1. chalcopyrite CuAlS2: Boltzmann equation in r2SCAN relative coherence contribution to the lattice thermal conductivity at room temperature (BTE, r2SCAN) 1.81 %, lattice thermal conductivity anisotropy ratio κ_max/κ_min at room temperature (BTE, r2SCAN) 1.03, worst-direction phonon thermal conductivity kph at room temperature (Boltzmann transport, r2SCAN) 6.90 W/(m·K), mean relative phonon linewidth at room temperature (BTE, r2SCAN) 2.39 %, average lattice thermal conductivity at room temperature (r2SCAN) 7.1 W/(m·K)
2. ZrCoGa [P-62m, hexagonal]: r2SCAN+DMFT at 600 K with a fixed double counting, paramagnetic, from the conductivity under 0.5 eV plasma energy from the DMFT conductivity integrated up to 0.5 eV 3.60 eV